Relaxed structures from a DFT study of these cases:
- Sn on Ga's site with added H near the interface of amorphous HfO2 on amorphous InGa3Zn2O8
- Sn on Ga's site near the interface of amorphous HfO2 on amorphous InGa3Zn2O8

They can include metastable forms and reference structures, such as a clean host or a free molecule. Learned potentials proposed many of the starting structures, and made any amorphous part.

A periodic cell (Ga29Hf40In10O160SnZn20, charge +1), relaxed in HSE06:
260
Lattice="11 0 0 0 11 0 0 0 25.96" pbc="T T T"
O 6.354 8.361 0.003
Ga 0.882 4.922 0.164
O 0.609 1.424 0.469
Ga 1.827 9.363 0.567
O 4.392 10.944 0.643
O 4.53 5.753 0.754
O 0.612 8.009 0.786
O 10.279 5.865 0.945
O 3.466 8.463 0.915
Zn 4.818 1.859 0.953
In 9.688 2.438 1.052
O 7.71 9.953 1.345
O 1.84 5.574 1.656
O 7.22 5.843 1.717
Zn 7.295 0.837 1.768
Zn 7.114 7.949 1.801
In 9.766 9.834 1.889
O 0.984 10.357 1.928
O 3.18 1.956 2.093
O 6.224 2.612 2.144
Zn 5.718 4.57 2.057
Ga 4.54 9.77 2.107
Ga 1.393 1.312 2.19
Zn 2.669 3.833 2.348
Ga 0.479 6.792 2.284
In 3.462 6.798 2.439
O 9.088 7.782 2.363
O 9.344 0.889 2.5
O 8.908 3.682 2.53
O 0.814 3.127 2.606
Ga 8.926 5.553 2.562
O 5.271 8.082 2.837
O 5.781 0.05 3.022
O 1.673 7.868 3.193
O 4.125 4.762 3.304
O 3.324 10.184 3.43
Zn 7.539 2.902 3.63
O 10.611 5.755 3.567
Zn 4.063 1.031 3.674
Ga 1.484 9.698 3.703
O 10.236 9.653 4.037
O 1.14 0.727 4.067
Ga 0.315 4.125 4.094
O 8.174 6.014 4.305
In 10.04 0.796 4.547
In 9.03 7.921 4.509
Ga 6.707 10.615 4.528
O 3.606 6.882 4.679
Ga 5.484 7.821 4.705
O 7.095 8.852 4.702
O 7.981 0.915 5.013
O 10.313 2.919 5.088
O 6.599 3.585 5.103
Ga 3.604 5.016 5.1
O 3.637 2.049 5.192
O 1.782 4.644 5.162
O 1.597 9.353 5.55
Ga 7.253 5.185 5.633
O 5.877 6.378 5.752
Ga 2.729 7.995 5.857
O 5.786 0.174 6.016
In 1.905 1.231 5.984
Zn 5.084 2.831 6.166
O 4.507 8.635 6.266
O 9.741 7.783 6.446
O 10.726 0.306 6.585
Zn 10.943 9.291 6.584
Ga 7.401 1.002 6.831
O 4.089 4.482 6.833
Ga 10.424 3.181 6.91
Zn 1.542 5.171 7.096
Ga 4.626 10.275 7.115
O 1.147 2.61 7.335
O 10.643 4.948 7.29
O 8.025 5.15 7.325
O 2.003 7.147 7.284
O 2.945 0.011 7.356
Zn 5.431 7.142 7.452
O 6.295 2.26 7.586
Ga 9.461 6.35 7.561
O 9.048 2.205 7.681
O 8.189 10.641 7.865
Ga 9.829 0.451 8.291
O 6.998 7.623 8.425
O 0.186 9.767 8.624
O 5.623 10.339 8.642
In 7.628 3.546 8.726
Ga 4.165 4.546 8.8
Ga 2.026 10.254 8.806
O 2.192 5.196 9.039
O 4.355 6.513 8.978
Ga 7.24 9.341 8.984
Zn 1.898 2.312 9.067
Ga 2.577 7.197 9.063
Zn 5.423 1.317 9.181
O 3.849 2.716 9.237
O 3.312 9.008 9.2
O 9.907 6.918 9.269
O 5.962 4.572 9.579
O 1.961 0.603 9.983
Ga 10.49 8.635 9.985
O 9.766 0.867 10.13
O 7.057 1.958 10.112
In 6.201 6.614 10.227
O 1.241 7.726 10.341
O 8.702 9.286 10.264
O 0.604 3.012 10.437
O 8.667 4.155 10.568
Ga 1.426 4.627 10.65
Ga 4.477 9.718 10.597
Ga 9.395 5.866 10.73
O 6.115 8.798 10.733
O 4.824 0.489 10.886
Zn 0.489 0.57 11.138
Ga 8.146 0.823 11.051
O 3.101 4.229 11.296
O 7.998 6.826 11.33
In 3.902 2.235 11.439
O 0.027 5.445 11.536
Zn 6.892 3.424 11.577
O 0.103 9.635 11.742
In 10.088 3.047 11.95
Ga 7.692 8.731 11.862
O 3.304 9.251 11.997
O 5.364 6.36 12.115
Sn 1.535 8.228 12.304
O 7.61 10.624 12.345
O 8.169 2.089 12.514
Ga 4.107 5.132 12.48
O 5.252 3.47 12.614
O 2.961 1.171 12.919
O 0.018 1.327 12.895
O 2.398 6.471 12.865
O 1.303 3.744 13.317
O 10.864 7.491 13.343
Zn 10.368 10.425 13.425
O 9.686 4.316 13.545
O 7.744 8.108 13.594
Zn 3.357 10.358 13.552
Hf 0.372 5.527 13.702
Zn 6.423 6.684 13.727
Hf 7.426 0.811 14.113
Hf 1.681 2.052 14.11
O 4.166 5.248 14.338
O 2.171 8.687 14.276
Zn 9.297 7.633 14.641
O 6.947 4.871 14.795
Hf 3.256 7.012 14.805
O 8.914 10.708 14.779
O 5.748 1.83 14.893
O 5.149 7.723 14.948
Hf 5.151 3.723 15.132
O 0.387 10.628 15.074
O 6.181 10.448 15.226
O 8.596 2.197 15.268
O 1.673 5.756 15.289
Hf 8.739 4.241 15.373
O 10.082 5.88 15.425
O 3.118 10.857 15.408
O 3.165 2.889 15.469
O 0.691 1.983 15.873
Hf 10.001 0.891 16.1
Hf 1.542 9.474 16.189
Hf 4.787 0.532 16.305
O 8.087 7.755 16.273
Hf 6.292 8.719 16.344
O 2.735 7.729 16.664
O 10.949 8.079 16.702
Hf 0.596 6.109 16.942
O 0.041 4.074 16.994
O 5.491 4.033 17.07
Hf 1.92 3.026 17.188
O 8.396 4.508 17.355
O 4.849 9.773 17.46
O 5.534 7.249 17.648
O 10.125 10.438 17.557
O 6.092 1.208 17.723
Hf 9.154 8.553 17.848
O 3.574 1.854 17.876
O 9.55 1.894 17.882
O 2.242 10.15 17.907
O 2.186 4.918 17.973
Hf 6.844 5.705 17.997
O 7.454 9.684 17.98
Hf 3.698 8.169 18.446
O 1.103 1.805 18.644
Hf 5.33 2.839 18.826
Hf 10.053 3.722 18.756
O 10.752 5.851 18.835
O 8.201 6.936 18.826
O 1.722 7.665 19.113
Hf 10.222 0.548 19.266
Hf 6.627 0.07 19.36
Hf 2.741 0.534 19.35
O 6.07 4.782 19.505
O 10.137 8.444 19.625
O 3.853 6.469 19.653
O 7.011 2.167 19.86
Hf 1.804 5.731 19.867
O 4.729 0.989 20.016
O 8.754 4.567 20.022
O 3.558 9.511 20.048
O 0.873 10.785 20.189
O 8.523 10.869 20.18
O 0.698 4.009 20.255
O 4.214 3.455 20.431
Hf 9.49 6.475 20.44
O 9.912 2.19 20.479
Hf 0.909 8.803 20.606
O 6.285 9.826 21.006
O 2.399 1.668 21.161
Hf 4.723 5.342 21.187
Hf 7.715 3.352 21.341
O 0.409 6.804 21.314
O 8.191 7.697 21.425
Hf 0.62 2.45 21.526
O 2.66 5.61 21.717
Hf 4.466 9.093 21.865
Hf 8.213 9.65 21.877
Hf 4.26 2.045 22.01
O 6.62 4.923 22.008
O 5.355 7.212 22.006
O 10.355 9.53 22.002
O 2.367 8.458 22.101
O 9.1 5.512 22.34
O 4.259 -0.001 22.535
O 6.275 2.204 22.509
O 4.233 3.994 22.904
Hf 7.258 6.671 22.932
O 8.73 2.821 23.008
Hf 1.692 6.798 23.067
O 0.525 3.538 23.174
O 0.456 1.004 23.267
O 7.279 8.712 23.531
O 8.736 10.778 23.55
Hf 10.738 10.213 23.811
Hf 9.66 4.423 23.929
O 0.399 8.248 23.986
O 4.304 8.944 24.032
O 3.195 1.745 24.072
Hf 7.132 2.201 24.41
O 3.161 6.368 24.394
O 0.351 5.831 24.496
O 5.835 5.969 24.492
O 8.598 6.45 24.631
Hf 3.957 10.884 24.564
O 6.107 0.322 24.658
Hf 1.294 2.212 24.706
Hf 4.173 4.496 24.787
O 1.924 10.362 25.001
O 8.08 3.888 25.15
Hf 7.53 9.978 25.178
O 5.453 3.022 25.4
Hf 10.236 7.394 25.392
Hf 4.675 7.477 25.368
O 2.368 3.856 25.545
O 9.64 9.414 25.548
O 10.711 3.535 25.564
Zn 7.263 5.492 25.81
O 8.207 1.247 25.91

A periodic cell (Ga29Hf40In10O160SnZn20, net moment 1 μB), relaxed in HSE06:
260
Lattice="11 0 0 0 11 0 0 0 25.96" pbc="T T T"
O 6.261 8.396 0.011
Ga 0.855 4.841 0.179
O 0.63 1.337 0.391
Ga 1.789 9.352 0.555
O 4.497 5.743 0.742
O 4.265 10.989 0.663
O 0.485 8.077 0.843
O 10.259 5.832 0.941
O 3.423 8.456 0.911
Zn 4.755 1.887 0.995
In 9.743 2.441 1.099
O 7.7 9.966 1.295
Zn 7.282 0.853 1.679
O 1.812 5.51 1.664
O 7.171 5.844 1.701
Zn 7.064 7.96 1.77
In 9.77 9.804 1.817
O 1.028 10.368 1.939
Ga 1.394 1.291 2.135
O 6.214 2.613 2.136
Zn 5.694 4.57 2.079
Ga 4.481 9.77 2.086
O 3.143 2.023 2.186
Ga 0.494 6.769 2.262
O 9 7.778 2.334
O 0.582 3.032 2.387
O 9.341 0.854 2.455
Ga 8.88 5.606 2.528
In 3.449 6.758 2.453
O 8.893 3.72 2.551
Zn 2.605 3.839 2.696
O 5.205 8.075 2.845
O 5.751 0.049 2.956
O 1.701 7.849 3.142
O 4.213 4.895 3.366
O 10.576 5.794 3.545
O 3.329 10.16 3.473
Zn 7.541 2.856 3.618
Zn 4.028 1.003 3.708
Ga 1.492 9.66 3.708
Ga 0.144 4.07 3.88
O 10.265 9.64 3.965
O 1.153 0.756 4.062
O 8.166 6.046 4.289
Ga 6.726 10.654 4.436
In 10.063 0.794 4.476
In 9.018 7.957 4.472
O 1.875 4.273 4.563
Ga 5.428 7.884 4.691
O 7.072 8.892 4.668
O 3.452 6.889 4.845
O 7.993 0.981 4.898
O 10.232 2.958 5.022
O 6.579 3.559 5.085
Ga 3.441 5.05 5.15
O 3.651 1.955 5.28
Ga 7.185 5.188 5.534
O 1.581 9.314 5.56
O 5.868 6.437 5.688
O 5.83 0.258 5.923
In 1.863 1.256 6.007
Ga 2.725 8.025 6.062
Zn 5.037 2.903 6.163
O 4.535 8.697 6.293
O 9.688 7.907 6.429
O 10.764 0.341 6.512
Zn 10.969 9.335 6.631
Ga 7.413 1.125 6.718
Ga 10.414 3.399 6.79
O 4.053 4.532 6.827
Ga 4.693 10.392 7.047
O 1.009 2.63 7.322
O 10.499 5.145 7.266
O 7.9 5.186 7.257
O 2.983 0.002 7.371
Zn 5.608 7.221 7.385
O 9.045 2.337 7.546
O 6.289 2.32 7.565
Ga 9.066 6.614 7.581
O 2.018 7.404 7.632
O 8.263 10.774 7.718
Ga 9.869 0.645 8.155
O 7.341 7.656 8.197
Zn 0.88 5.9 8.252
O 5.733 10.408 8.538
O 0.35 9.857 8.608
In 7.656 3.611 8.672
Ga 4.19 4.662 8.761
Ga 7.365 9.435 8.786
O 4.516 6.661 8.871
Ga 2.16 10.349 8.89
Zn 1.758 2.663 9.018
O 3.753 2.864 9.145
Zn 5.475 1.476 9.16
O 10.118 6.908 9.16
Ga 2.816 7.386 9.35
O 5.99 4.654 9.541
O 2.346 5.456 9.562
O 3.401 9.173 9.59
Ga 10.599 8.717 9.902
O 1.94 0.783 9.978
O 9.865 1.031 9.982
O 8.837 9.379 10.031
O 7.142 2.075 10.1
In 6.308 6.656 10.169
O 8.851 4.184 10.441
O 1.229 7.811 10.407
O 6.356 8.842 10.463
O 1.082 3.168 10.748
Ga 9.545 5.888 10.664
Ga 4.792 9.845 10.724
O 4.815 0.66 10.757
Ga 8.291 0.949 10.987
Zn 0.423 0.498 11.088
O 8.144 6.904 11.135
In 3.342 1.997 11.176
Ga 1.836 4.81 11.383
Zn 7.267 3.488 11.575
Ga 7.913 8.851 11.631
O 3.536 4.032 11.661
O 10.985 5.395 11.684
O 10.855 9.665 11.707
O 5.136 6.66 11.887
In 10.299 3.167 12.045
O 7.653 10.721 12.192
Sn 1.346 8.259 12.427
O 4.471 9.328 12.443
O 8.425 2.105 12.479
Ga 4.729 5.05 12.53
O 0.089 1.316 12.838
O 2.171 6.356 12.832
O 2.933 1.024 12.962
O 6.22 4.087 12.979
Zn 5.716 8.033 13.218
O 1.324 3.798 13.303
O 7.622 8.281 13.331
O 10.689 7.51 13.448
Zn 10.401 10.472 13.449
Zn 3.524 10.281 13.709
O 9.758 4.234 13.8
Hf 0.285 5.586 13.867
Hf 7.446 0.801 14.092
Hf 1.671 2.047 14.082
O 4.327 5.216 14.379
O 2.227 8.572 14.351
Zn 8.971 7.575 14.507
O 5.795 2.018 14.727
O 8.939 10.681 14.728
Hf 3.257 6.887 14.852
O 5.002 7.906 15.023
Hf 5.757 4.001 15.06
O 0.502 10.656 15.081
O 8.556 2.14 15.316
O 6.15 10.61 15.286
O 1.686 5.64 15.374
O 3.125 2.528 15.503
O 7.341 5.052 15.601
O 10.116 5.956 15.611
O 3.303 10.654 15.581
O 0.536 2.095 15.757
Hf 9.153 4.109 15.794
Hf 10 0.822 16.103
Hf 4.651 1.008 16.136
O 8.02 7.924 16.147
Hf 1.587 9.416 16.211
Hf 6.218 8.855 16.47
O 2.744 7.585 16.722
O 0.044 8.067 16.773
O 10.98 4.066 17.033
O 5.447 3.925 17.055
Hf 0.709 6.153 17.09
Hf 1.878 2.963 17.166
O 10.16 10.357 17.508
O 5.986 1.186 17.637
O 5.542 7.164 17.584
O 8.478 4.255 17.715
Hf 6.869 5.585 17.834
Hf 9.178 8.468 17.767
O 9.572 1.803 17.878
O 3.535 1.851 17.892
O 7.54 9.679 17.932
O 2.19 4.801 18.028
O 5.003 9.679 17.975
O 2.245 10.027 17.95
Hf 3.721 8.068 18.5
O 1.098 1.743 18.566
O 8.271 6.819 18.686
Hf 5.306 2.81 18.83
Hf 10.084 3.621 18.9
O 10.781 5.734 18.915
O 1.694 7.505 19.074
Hf 6.435 10.91 19.238
Hf 10.1 0.395 19.258
Hf 2.704 0.472 19.332
O 6.129 4.712 19.457
O 10.153 8.41 19.579
O 3.865 6.398 19.678
O 6.941 2.069 19.82
Hf 1.8 5.605 19.942
O 4.652 0.923 20.001
O 3.309 9.403 20.147
O 8.392 10.788 20.134
O 0.802 10.762 20.183
O 0.753 3.874 20.326
O 8.891 4.499 20.279
O 9.907 2.057 20.445
O 4.207 3.425 20.448
Hf 9.478 6.481 20.458
Hf 0.979 8.755 20.556
O 6.166 9.74 20.951
O 2.386 1.577 21.147
Hf 4.742 5.304 21.208
Hf 7.598 3.271 21.284
O 0.413 6.759 21.298
O 8.078 7.672 21.337
Hf 0.584 2.266 21.53
O 2.671 5.584 21.765
Hf 8.125 9.617 21.816
Hf 4.401 9.043 21.898
Hf 4.222 1.996 22.014
O 6.637 4.905 22.006
O 5.297 7.17 22.021
O 10.292 9.461 21.954
O 2.292 8.423 22.177
O 6.231 2.147 22.516
O 9.127 5.707 22.502
O 4.259 10.961 22.548
O 8.704 2.791 22.914
O 4.238 3.955 22.914
Hf 7.232 6.681 22.958
O 0.491 3.453 23.126
Hf 1.631 6.755 23.09
O 0.432 0.926 23.241
O 7.151 8.724 23.467
O 8.681 10.732 23.501
Hf 9.679 4.333 23.837
Hf 10.678 10.141 23.761
O 3.168 1.703 24.034
O 0.339 8.194 23.99
O 4.258 8.918 24.037
Hf 7.097 2.217 24.412
O 3.095 6.346 24.423
O 0.296 5.778 24.511
O 5.777 5.962 24.476
Hf 3.922 10.855 24.573
O 6.083 0.317 24.717
Hf 1.273 2.167 24.675
Hf 4.135 4.48 24.791
O 8.428 6.685 24.752
O 8.026 3.966 25
O 1.909 10.296 24.963
Hf 7.493 9.935 25.132
O 5.42 3.012 25.415
Hf 10.181 7.347 25.398
Hf 4.618 7.448 25.371
O 10.668 3.486 25.524
O 2.322 3.816 25.477
O 9.605 9.415 25.511
Zn 7.219 5.503 25.796
O 8.221 1.338 25.889

A periodic cell (Ga29Hf40In10O160SnZn20, charge -1), relaxed in HSE06:
260
Lattice="11 0 0 0 11 0 0 0 25.96" pbc="T T T"
O 6.296 8.38 0.012
Ga 0.83 4.875 0.195
O 0.53 1.291 0.333
Ga 1.784 9.312 0.569
O 4.351 10.951 0.643
O 4.477 5.761 0.705
O 0.599 7.937 0.788
O 3.432 8.45 0.909
Zn 4.733 1.875 0.958
O 10.228 5.836 0.952
In 9.659 2.429 1.076
O 7.636 9.955 1.35
O 1.789 5.473 1.699
O 7.132 5.83 1.717
Zn 7.223 0.818 1.789
Zn 7.026 7.944 1.811
In 9.685 9.816 1.889
O 0.886 10.308 1.903
Ga 1.302 1.248 2.091
O 3.057 1.969 2.055
Zn 5.742 4.485 2.129
Ga 4.484 9.731 2.089
O 6.195 2.527 2.159
O 0.505 2.988 2.345
Ga 0.482 6.741 2.296
O 8.986 7.764 2.347
O 9.257 0.868 2.501
O 8.829 3.709 2.53
Ga 8.846 5.59 2.542
In 3.456 6.679 2.459
Zn 2.544 3.764 2.631
O 5.187 8.027 2.842
O 5.701 10.994 3.054
O 1.685 7.835 3.164
O 4.196 4.719 3.275
O 3.219 10.227 3.311
O 10.538 5.75 3.549
Zn 4.007 1.02 3.601
Zn 7.564 2.816 3.671
Ga 1.456 9.671 3.675
Ga 0.088 4.012 3.862
O 1.09 0.732 4.023
O 10.173 9.617 4.025
O 8.096 6.009 4.296
In 9.987 0.748 4.524
O 1.824 4.151 4.519
In 8.941 7.915 4.513
Ga 6.568 10.607 4.607
O 3.477 6.654 4.715
Ga 5.419 7.814 4.706
O 7.037 8.859 4.661
O 10.123 2.878 4.947
O 7.914 0.879 5.027
O 6.506 3.557 5.032
O 3.667 2.103 5.084
Ga 3.463 4.809 5.082
O 1.538 9.262 5.487
Ga 7.14 5.143 5.592
O 5.929 6.487 5.846
Ga 2.664 7.887 5.805
In 1.935 1.319 5.898
O 4.311 8.778 5.869
O 5.719 0.201 6.135
Zn 5.112 2.71 6.173
O 10.746 0.346 6.513
O 9.623 7.854 6.478
Zn 10.912 9.335 6.481
Ga 10.363 3.279 6.715
O 4.097 4.373 6.772
Ga 7.365 0.911 6.859
O 10.589 5.069 6.866
O 1.056 2.678 7.23
O 8.031 4.925 7.206
Ga 4.577 10.061 7.203
O 3.053 0.239 7.308
O 2.066 7.109 7.346
Ga 9.204 6.355 7.508
Zn 5.812 7.392 7.505
O 6.365 2.247 7.634
O 9.125 2.252 7.629
Zn 1.099 5.516 7.846
O 6.056 9.252 7.939
O 8.309 10.69 7.893
Ga 9.93 0.565 8.222
O 0.468 9.723 8.391
O 7.618 7.221 8.461
Ga 4.242 4.611 8.673
O 3.504 9.126 8.679
Ga 2.205 10.37 8.723
In 7.783 3.468 8.777
Ga 7.69 9.129 8.817
Zn 1.72 2.429 8.948
O 4.635 6.554 8.871
O 10.392 6.459 9.023
Ga 2.946 7.379 9.003
O 3.737 2.821 9.153
Zn 5.487 1.767 9.291
O 2.414 5.302 9.284
Ga 10.954 8.249 9.389
O 6.031 4.472 9.523
O 9.326 8.882 9.843
O 1.841 0.617 9.994
O 9.948 0.924 10.022
O 7.252 1.947 10.244
In 6.511 6.441 10.153
O 1.55 7.829 10.225
O 4.652 0.471 10.36
O 8.938 4.062 10.525
Ga 9.706 5.725 10.639
O 6.901 9.205 10.583
O 1.154 3.052 10.706
Ga 1.891 4.743 11.01
In 3.267 1.921 11.102
Zn 0.342 0.124 11.191
Ga 8.397 0.762 11.215
O 8.338 6.734 11.22
Ga 5.609 10.321 11.377
O 3.505 4.088 11.613
O 0.253 5.428 11.587
Ga 8.453 8.626 11.615
Zn 7.421 3.339 11.778
O 5.415 6.549 11.875
O 9.388 10.263 11.966
In 10.519 3.007 12.205
O 6.81 0.313 12.401
Sn 1.304 8.488 12.395
Ga 4.808 4.972 12.496
O 4.593 9.331 12.493
O 8.672 1.999 12.613
O 0.391 1.157 12.912
O 2.199 6.692 12.912
O 3.28 1.195 12.984
O 6.103 3.785 13.08
Zn 5.87 7.964 13.188
O 10.632 7.577 13.274
O 7.739 8.34 13.297
O 1.246 3.72 13.426
O 9.691 4.417 13.638
Zn 10.173 10.619 13.628
Hf 0.344 5.648 13.74
Zn 3.612 10.35 13.727
Hf 7.265 1.018 14.23
Hf 1.92 2.009 14.216
O 4.261 5.333 14.259
O 2.279 8.835 14.358
Zn 9.028 7.649 14.534
Hf 3.197 7.015 14.746
O 5.032 7.891 14.972
O 8.678 10.881 14.955
O 5.688 1.997 15.122
Hf 5.346 3.953 15.223
O 0.156 10.528 15.239
O 1.653 5.774 15.305
O 6.004 10.572 15.262
O 2.929 0.157 15.413
O 8.59 2.369 15.355
O 10.091 6.09 15.492
O 3.159 3.016 15.554
Hf 8.939 4.345 15.627
O 7.051 5.066 15.585
O 0.692 1.961 15.855
Hf 9.914 0.975 16.183
O 8.035 8.005 16.186
Hf 1.508 9.509 16.213
Hf 4.655 0.674 16.397
Hf 6.184 8.833 16.398
O 2.632 7.68 16.691
O 10.948 4.132 16.928
O 10.958 8.171 16.85
Hf 0.631 6.238 17
Hf 1.862 3.067 17.191
O 5.323 4.085 17.217
O 4.678 9.829 17.444
O 8.464 4.454 17.613
O 5.481 7.294 17.64
O 9.935 10.503 17.642
O 6.02 1.231 17.796
O 3.498 1.884 17.932
Hf 6.79 5.658 17.86
Hf 9.072 8.601 17.851
O 2.14 10.203 17.938
O 9.514 1.945 17.953
O 2.116 4.929 18.007
O 7.311 9.69 18.08
Hf 3.645 8.161 18.451
O 1.032 1.856 18.683
O 8.183 6.919 18.734
Hf 10.056 3.758 18.822
Hf 5.285 2.883 18.898
O 10.745 5.86 18.86
O 1.679 7.669 19.134
Hf 10.166 0.574 19.322
Hf 6.57 0.107 19.439
Hf 2.685 0.558 19.391
O 6.093 4.808 19.51
O 10.078 8.473 19.645
O 3.82 6.473 19.657
O 6.975 2.186 19.902
Hf 1.768 5.741 19.912
O 3.512 9.518 20.049
O 4.675 1.015 20.069
O 8.809 4.58 20.16
O 0.824 10.812 20.235
O 8.471 10.904 20.246
O 0.702 4.026 20.313
Hf 9.43 6.522 20.434
O 9.862 2.211 20.532
O 4.168 3.493 20.473
Hf 0.854 8.818 20.62
O 6.238 9.86 21.073
O 2.368 1.687 21.18
Hf 4.711 5.373 21.2
O 0.361 6.817 21.32
Hf 7.676 3.37 21.36
O 8.102 7.723 21.393
Hf 0.58 2.45 21.543
O 2.641 5.651 21.746
Hf 4.414 9.104 21.875
Hf 8.184 9.661 21.909
O 6.593 4.941 22.033
O 5.32 7.237 22.007
O 10.318 9.529 22.033
Hf 4.214 2.063 22.056
O 2.303 8.478 22.117
O 9.069 5.617 22.412
O 4.196 0.008 22.546
O 6.227 2.209 22.536
O 4.202 4.016 22.929
O 8.677 2.851 23.032
Hf 7.236 6.691 22.956
Hf 1.63 6.809 23.089
O 0.439 0.99 23.241
O 0.453 3.548 23.171
O 7.282 8.714 23.562
O 8.721 10.786 23.584
Hf 10.718 10.216 23.852
Hf 9.605 4.446 23.957
O 0.328 8.239 24.004
O 4.282 8.947 24.02
O 3.152 1.736 24.083
Hf 7.082 2.214 24.436
O 3.102 6.393 24.397
O 0.299 5.822 24.52
O 5.791 5.991 24.473
Hf 3.907 10.873 24.575
O 6.062 0.322 24.654
Hf 1.236 2.223 24.682
O 8.529 6.456 24.694
Hf 4.112 4.516 24.82
O 1.899 10.283 24.985
O 8.024 3.896 25.176
Hf 7.491 10.001 25.199
O 5.398 3.032 25.422
Hf 10.181 7.378 25.423
Hf 4.628 7.48 25.371
O 2.3 3.861 25.487
O 10.656 3.508 25.555
O 9.608 9.408 25.591
Zn 7.168 5.486 25.816
O 8.16 1.239 25.909
